DFT results

At the HSE06 ΔSCF level, an added F atom (bonded to 1 Zr at 2.05 Å and 1 Hf at 2.14 Å with an angle of 132°; 0.4 Å into the orthorhombic Hf0.5Zr0.5O2 from the interface) at an O vacancy with added 2 F (charge 0; at the interface) in a stack of orthorhombic Hf0.5Zr0.5O2(100) slab supported on non-crystalline SiO2 (remark: atoms' shifts narrowly missed their lab check; one small model of the interface; the alloy is an ordered stand-in) shows a core-level F 1s binding energy (from the valence band maximum of orthorhombic Hf0.5Zr0.5O2, calibrated to one measured line) of 682.13 eV.